We ran r2SCAN meta-GGA on a (010) slab of Au4Cu5Zn intermetallic in C2/m, monoclinic (3.9 Å film) and found that its mean distance to the nearest neighbour is 2.564 Å, its distance between the film's outermost nuclei is 2.112 Å and its shortest distance between two atoms is 2.479 Å.

We ran DFT (PBEsol) on a (100) slab of Ir8Co intermetallic in I4/mmm, tetragonal (12.1 Å film) and found that its mean distance to the nearest neighbour is 2.602 Å, its distance between the film's outermost nuclei is 10.56 Å and its shortest distance between two atoms is 2.536 Å.